First-principles data

With optB88-vdW, we obtain for C10H10Br4N2Pt (C2/m) a computed smallest direct gap of 0.569 eV. With MACE-MPA-0 (machine-learned potential), we obtain for tetragonal Cr7Ga (I4/mmm) (remark: without LO-TO splitting) a highest zone-center phonon frequency of 302 cm⁻¹. Calculations on CB4Cl6O (R3m) (+4.5% shear strain between [11-20] and [0001]) with rVV10 yield a computed band gap of 3.91 eV. With r²SCAN, we obtain for rhombohedral InAl6P7 (R3m) (-1% uniaxial strain along [11-20]) a volume of 21.1 Å³ per atom.